[r²SCAN, for the best-conducting or the mean polarisation] NbTeSe4 (P21/c), wavelength: 633, thickness: 10 (remark: above a zero of ε1 at 1.74 eV that is too damped to count): energy ħω_pl of the lowest plasma resonance (highest-conductivity or mean polarisation) = 19.30 eV
[Boltzmann equation in PET-MAD, on a structure that the potential relaxed and DFT didn't] SrLu2O4 (No. 227), temperature: 300: mean LTC at 300 K (phonon Boltzmann equation, machine-learned force field) = 10.20 W/m·K, κ_L along the highest-κ_L direction (BTE, MLIP, 300 K) = 10.20 W/m·K, κ_L along the lowest-κ direction at 300 K (MLIP, BTE) = 10.20 W/m·K, max-to-min anisotropy ratio of the phonon thermal conductivity at 300 K from BTE calculations with a machine-learned force field = 1.00, average isotopically pure lattice thermal conductivity at 300 K (BTE, machine-learning potential) = 10.21 W/m·K, mean relative phonon linewidth at 300 K (BTE, machine-learning potential) = 2.08 %
[GGA-PBEsol] Rh2Ir (No. 194): magnetization M = 0.00 μB/atom
[GGA-PBEsol] Ta3V6WGe2 (No. 156): incompressibility = 212 GPa